Calculated properties

Formula & Symmetry & System & Method & Result \\
\hline
PbSi2Sn & #156 & - & DFT (LDA) & energy of mixing from SnSi3 and SnPb3 in the P3m1 structure 121.1 meV/atom \\
C6Ta5Zr & #164 & - & PET-OMat-S (machine-learned potential) & bulk modulus 292 GPa \\
Cu2HfP2 & P-3m1 & - & RPBE & density of states within about 0.2 eV of the Fermi level 0.123 states/eV per atom \\
(11-20)-oriented InO4ScZn surface & #160 & 6.9 Å slab & DFT-PBEsol & electron affinity 3.65 eV \\